cubic InP in F-43m, substitutional C on the In site, charge +1, no free-carrier scattering, 1e20 defects/cm³; r²SCAN + T-matrix and Boltzmann transport (remark: this method missed its lab check on dopants that give free carriers; the defect's scattering is probably a little low); κL (300 K, defect IFC perturbation only) 28.6 W/m·K
C in Fd-3m, interstitial N atom, charge +1, no free-carrier scattering; PBEsol (partly with r²SCAN force constants) + T-matrix and Boltzmann transport (remark: the same calculation in r2SCAN missed its lab check on dopants that give free carriers; rough, as it's largely extrapolated to long waves; from a small supercell, whose images affect the defect strongly; the force constants are rough); κL at 300 K with 1 × 10²¹ defects/cm³ 233 W/m·K